DFT results

compound	space group	case	theory	remark	result
antimony cluster (n = 3) on a bare GaN(10-10) substrate	-	unreacted with the surface	rev-vdW-DF2	the same calculation in r2SCAN+rVV10 missed its lab check	energy of the heaped or upright form less the flat-lying form 1.28 eV
two-atom system of uncharged H and Ti in free space	-	lowest electronic state found, relative to the separate atoms	scalar-relativistic ωB97M-V	not checked against measurements	interaction energy (0.6 Å apart) 38.34 eV; interaction energy (0.7 Å apart) 22.64 eV; interaction energy (0.8 Å apart) 13.71 eV; interaction energy (0.9 Å apart) 8.228 eV; interaction energy (1 Å apart) 4.666 eV; interaction energy (1.1 Å apart) 2.241 eV
beta-Ga2O3	C2/m	P on O's site, charge +2, spin 1/2, on the O site with 3 Ga at a mean 1.91 Å, about C1 symmetry, nucleus: O with 4 Ga at 1.89 to 2.14 Å, 3.03 Å from the atom with the most spin	HSE06	this charge is never the stable one	net p spin on the atom (in its PAW sphere) 0.032 electrons
Al(N(CH3)2)2Cp adsorbed on Al-terminated Al3Ta(110)	-	-	detailed balance with unit sticking on optB88-vdW//rev-vdW-DF2	the same calculation in rev-vdW-DF2 missed its lab check on binding energies	log10 of the desorption rate constant in s⁻¹ (200 °C) -10.7; log10 of the desorption rate constant in s⁻¹ (300 °C) -5.2; log10 of the desorption rate constant in s⁻¹ (400 °C) -1.3